Computed values

[r2SCAN+rVV10] C₈H₁₀Cl₂N₆Zn (space group C2/c): n(Zn 3d) per atom summed over filled states = 10, Zn 3d-band center vs. VBM (occupied states) = -5.87 eV, n(C 2p) per atom summed over filled states = 2.5, C 2p-band center vs. VBM (occupied states) = -5.75 eV, n(N 2p) per atom summed over filled states = 3.7, N 2p-band center vs. VBM (occupied states) = -5.11 eV
[HSE06 hybrid DFT] PbICl (space group Pnma): calculated minimum vertical gap between the valence and conduction bands = 3.59 eV, calculated electronic band gap Eg with SOC included = 2.77 eV, calculated lowest direct bandgap including spin-orbit interaction = 2.82 eV
[r2SCAN meta-GGA] AuIrMg₂ (space group I4/mmm): shear modulus G = 59.1 GPa, E-modulus = 154 GPa, Poisson ratio = 0.30, density = 11.5 g/cm3, hydrostatic bulk modulus = 128 GPa, universal elastic anisotropy (AU) = 1.3
[r2SCAN+U] FeTi₂O₁₀P₂ (space group P2₁/c): C11 = 221 GPa, C12 = 76.7 GPa, C13 = 90.5 GPa, C22 = 143 GPa, C23 = 61.2 GPa, C33 = 155 GPa
[r2SCAN meta-GGA] V₁₂Ge₃Sb (space group Pmmm): ΔHf = -0.35 eV atom⁻¹
[r2SCAN meta-GGA] Np₂CmO₆ (space group P3̄m1): volume per atom = 13.3 Å^3/atom
[r2SCAN meta-GGA] PdCa₂Ge (space group P2₁/m): mean Ca Bader volume = 15.6 Å^3, mean Pd Bader volume = 33.1 Å^3, mean Ge Bader volume = 35.3 Å^3
[r2SCAN+rVV10] Cu₂BaSb₄ (space group Fddd): shortest Cu–Sb bond length = 2.54 Å, shortest Ba–Sb bond length = 3.66 Å
[r2SCAN+U] Ir₂Mn₂Ca₃O₁₂ (space group P1): n(Mn 3d) per atom summed over filled states = 4.8, normalized first moment of the occupied Mn 3d projected density of states about EF = -4.60 eV, n(Ir 5d) per atom summed over filled states = 6.2, normalized first moment of the occupied Ir 5d projected density of states about EF = -5.03 eV, n(O 2p) per atom summed over filled states = 5.0, normalized first moment of the occupied O 2p projected density of states about EF = -3.74 eV
[r2SCAN meta-GGA] Ir₂NiMgB (space group P4/mmm): n(Ni 3d) per atom summed over filled states = 8.8, normalized first moment of the occupied Ni 3d projected density of states about EF = -2.10 eV, n(Ir 5d) per atom summed over filled states = 8.1, normalized first moment of the occupied Ir 5d projected density of states about EF = -2.91 eV, n(B 2p) per atom summed over filled states = 2.8, normalized first moment of the occupied B 2p projected density of states about EF = -5.19 eV
[r2SCAN+U shifted to the HSE06 gap] NbFeMn₂O₆ (space group R3): refractive index in the long-wavelength limit = 2.29, high-frequency relative permittivity = 5.24, real part of the complex refractive index at 589 nm = 2.46, optical anisotropy Δn in the long-wavelength limit = 0.132, optical birefringence at 589 nm = 0.196, Abbe value = 6.4
[r2SCAN meta-GGA] Ta₂TiC₂ (space group C2/c): partial DOS of Ti 3d states at EF per eV and Ti atom = 0.90, partial DOS of Ta 5d states at EF per eV and Ta atom = 0.73, partial DOS of C 2p states at EF per eV and C atom = 0.098
[r2SCAN meta-GGA] Ga₂ZnRh₄Ni (space group P4/mmm): volume-normalised absorption cross-section of a small spherical particle in water over 400–700 nm = 15 μm²/μm³, volume-normalised absorption cross-section of a small spherical particle in water over 700–1350 nm = 4.3 μm²/μm³
[r2SCAN meta-GGA] IrNiCaGe₂ (space group I4̄m2): Js = 0.066 T, degree of spin polarisation at the Fermi energy = 20 %
[r2SCAN meta-GGA] Zr2Rh5AlB2 (space group P4/mbm): partial DOS of Zr 4d states at EF per eV and Zr atom = 0.56, partial DOS of Rh 4d states at EF per eV and Rh atom = 0.37, partial DOS of Al 3p states at EF per eV and Al atom = 0.13, partial DOS of B 2p states at EF per eV and B atom = 0.13
[r2SCAN meta-GGA] Pt₂Pd₆Mn (space group C2/m): partial DOS of Mn 3d states at EF per eV and Mn atom = 0.27, partial DOS of Pd 4d states at EF per eV and Pd atom = 1.38, partial DOS of Pt 5d states at EF per eV and Pt atom = 1.61